With DFT-HSE06, we obtain for Be migration by the vacancy mechanism in hexagonal La2O3 (P-3m1) (path: the lowest for long-range travel within one plane, on La's site, paired with a vacancy of La, charge -4) (remark: the pair may not be bound; a rival form or path lies close; not checked against measurements) a lowest principal value of the saddle's elastic dipole less the ground state's orientation average (positive if it expands the crystal) of 4.7 eV, a middle principal value of the saddle's elastic dipole less the ground state's orientation average (positive if it expands the crystal) of 5.6 eV and a highest principal value of the saddle's elastic dipole less the ground state's orientation average (positive if it expands the crystal) of 22.8 eV.
Calculations on Cl migration by the vacancy mechanism in ZrSiO4 (I41/amd) (path: the lowest for long-range travel, on O's site, paired with a vacancy of O, charge +1) with DFT-r2SCAN (remark: not checked against measurements) yield a lowest principal value of the saddle's elastic dipole less the ground state's orientation average (positive if it expands the crystal) of -11.3 eV, a middle principal value of the saddle's elastic dipole less the ground state's orientation average (positive if it expands the crystal) of -3.4 eV and a highest principal value of the saddle's elastic dipole less the ground state's orientation average (positive if it expands the crystal) of 13.3 eV.
With DFT-PBEsol, we obtain for Zn$_{i}$ migration in GaP (path: the lowest for long-range travel, charge +2) (remark: not checked against measurements) a lowest principal value of the saddle's elastic dipole less the ground state's orientation average (positive if it expands the crystal) of -1.4 eV, a middle principal value of the saddle's elastic dipole less the ground state's orientation average (positive if it expands the crystal) of 1.0 eV and a highest principal value of the saddle's elastic dipole less the ground state's orientation average (positive if it expands the crystal) of 1.0 eV.
With DFT-r2SCAN, we obtain for Mn$_{i}$ migration in GaAs (path: the lowest for long-range travel, charge +1) (remark: a rival form or path lies close; this method missed its lab check) a lowest principal value of the saddle's elastic dipole less the ground state's orientation average (positive if it expands the crystal) of -1.6 eV, a middle principal value of the saddle's elastic dipole less the ground state's orientation average (positive if it expands the crystal) of 1.7 eV and a highest principal value of the saddle's elastic dipole less the ground state's orientation average (positive if it expands the crystal) of 3.0 eV.